Simulation summary

## tetragonal CsAuI3 perovskite (I4/mmm)
r2SCAN+rVV10 results
rms displacement of Cs along c at 298 K: 0.222 Å
square root of the mean-square displacement (MSD) of Cs along an axis normal to c at 298 K: 0.209 Å
rms displacement of Au along c at 298 K: 0.135 Å
square root of the mean-square displacement (MSD) of Au along an axis normal to c at 298 K: 0.140 Å
rms displacement of I along c at 298 K: 0.188 Å
square root of the mean-square displacement (MSD) of I along an axis normal to c at 298 K: 0.178 Å

## Li4FeSbO6 (C2, monoclinic)
r2SCAN+U results
r.m.s. amplitude of vibration of lithium parallel to the a axis at 298 K: 0.147 Å
RMS atomic displacement (Li, b axis, 298 K): 0.129 Å
rms displacement of Li along c at 298 K: 0.134 Å
r.m.s. amplitude of vibration of iron parallel to the a axis at 298 K: 0.064 Å
RMS atomic displacement (Fe, b axis, 298 K): 0.064 Å
rms displacement of Fe along c at 298 K: 0.079 Å

## MgZr(PO4)2·4H2O (P-1)
r2SCAN results
r.m.s. amplitude of vibration of oxygen parallel to the a axis at 298 K: 0.114 Å
RMS atomic displacement (O, b axis, 298 K): 0.115 Å
rms displacement of O along c at 298 K: 0.115 Å

## Sr3CaCoO6 (R-3c, rhombohedral)
r2SCAN+U results
rms displacement of O along c at 298 K: 0.075 Å
square root of the mean-square displacement (MSD) of O along an axis normal to c at 298 K: 0.081 Å

## BaMnSe2 (P21/c, monoclinic)
r2SCAN+rVV10 results
r.m.s. amplitude of vibration of barium parallel to the a axis at 298 K: 0.110 Å
RMS atomic displacement (Ba, b axis, 298 K): 0.102 Å
rms displacement of Ba along c at 298 K: 0.121 Å
r.m.s. amplitude of vibration of manganese parallel to the a axis at 298 K: 0.109 Å
RMS atomic displacement (Mn, b axis, 298 K): 0.103 Å
rms displacement of Mn along c at 298 K: 0.131 Å

## CaLa2HfO6 (P21/c, monoclinic)
r2SCAN results
r.m.s. amplitude of vibration of hafnium parallel to the a axis at 298 K: 0.061 Å
RMS atomic displacement (Hf, b axis, 298 K): 0.061 Å
rms displacement of Hf along c at 298 K: 0.063 Å
r.m.s. amplitude of vibration of oxygen parallel to the a axis at 298 K: 0.092 Å
RMS atomic displacement (O, b axis, 298 K): 0.091 Å
rms displacement of O along c at 298 K: 0.099 Å

## RbLiLa2Se4 (Cmcm)
r2SCAN+rVV10 results
r.m.s. amplitude of vibration of rubidium parallel to the a axis at 298 K: 0.131 Å
RMS atomic displacement (Rb, b axis, 298 K): 0.133 Å
rms displacement of Rb along c at 298 K: 0.178 Å
r.m.s. amplitude of vibration of lithium parallel to the a axis at 298 K: 0.126 Å
RMS atomic displacement (Li, b axis, 298 K): 0.147 Å
rms displacement of Li along c at 298 K: 0.118 Å

## gadolinium aluminate (R-3c, rhombohedral)
r2SCAN results
rms displacement of Gd along c at 298 K: 0.078 Å
square root of the mean-square displacement (MSD) of Gd along an axis normal to c at 298 K: 0.065 Å
rms displacement of Al along c at 298 K: 0.055 Å
square root of the mean-square displacement (MSD) of Al along an axis normal to c at 298 K: 0.055 Å
rms displacement of O along c at 298 K: 0.084 Å
square root of the mean-square displacement (MSD) of O along an axis normal to c at 298 K: 0.074 Å

## Si2BP (I-42d, tetragonal)
r2SCAN results
rms displacement of Si along c at 298 K: 0.064 Å
square root of the mean-square displacement (MSD) of Si along an axis normal to c at 298 K: 0.065 Å
rms displacement of B along c at 298 K: 0.067 Å
square root of the mean-square displacement (MSD) of B along an axis normal to c at 298 K: 0.069 Å
rms displacement of P along c at 298 K: 0.064 Å
square root of the mean-square displacement (MSD) of P along an axis normal to c at 298 K: 0.063 Å

## HfZr2Pd4Sb4 (I-42m, tetragonal)
r2SCAN results
rms displacement of Hf along c at 298 K: 0.070 Å
square root of the mean-square displacement (MSD) of Hf along an axis normal to c at 298 K: 0.071 Å
rms displacement of Zr along c at 298 K: 0.071 Å
square root of the mean-square displacement (MSD) of Zr along an axis normal to c at 298 K: 0.071 Å
rms displacement of Pd along c at 298 K: 0.078 Å
square root of the mean-square displacement (MSD) of Pd along an axis normal to c at 298 K: 0.077 Å

## Ti3O3N2 (Cmcm, orthorhombic)
r2SCAN results
r.m.s. amplitude of vibration of nitrogen parallel to the a axis at 298 K: 0.059 Å
RMS atomic displacement (N, b axis, 298 K): 0.069 Å
rms displacement of N along c at 298 K: 0.066 Å

## Zn2Ge3O8 (C2/m, monoclinic)
r2SCAN results
r.m.s. amplitude of vibration of oxygen parallel to the a axis at 298 K: 0.075 Å
RMS atomic displacement (O, b axis, 298 K): 0.072 Å
rms displacement of O along c at 298 K: 0.068 Å